Computed values

crystal; space group; case; measured; theory; remark; formation energy per atom [eV atom⁻¹]
Ta₂Mo₂CoIrRh₂; Pmmm, orthorhombic; superlattice with a 1 + 1 repeat; -; r2SCAN meta-GGA; -; -0.3
WC₂; R-3m, rhombohedral; -; -; RPA@r2SCAN; -; 1.1
CuAgAl2O4; R-3m; 1 + 1 superlattice; -; BLYP; doubtful: it includes the strain energy of another functional's geometry; -2.2
Y2Ag2SiGe; P-6m2; 1 + 1 superlattice; -; DFT (PBEsol); -; -0.6
ZrTiTa₂V₄Ge₄; Pmm2, orthorhombic; superlattice with a 1 + 1 repeat; -; MS2; doubtful: it includes the strain energy of another functional's geometry; -0.6
TiCo₂CuAlGa; Pmm2, orthorhombic; superlattice with a 1 + 1 repeat; -; MS-PBEl; doubtful: it includes the strain energy of another functional's geometry; -0.4
CsAg₂IBrCl; Amm2, orthorhombic; superlattice with a 1 + 1 repeat; -; DFT (PBEsol); -; -0.9
fluorite-type SnO₂; Fm-3m, cubic; -; SnO2 (tetragonal, P42/mnm): formation enthalpy -580.7 kJ/mol (298 K); DFT (PBEsol); -; -1.5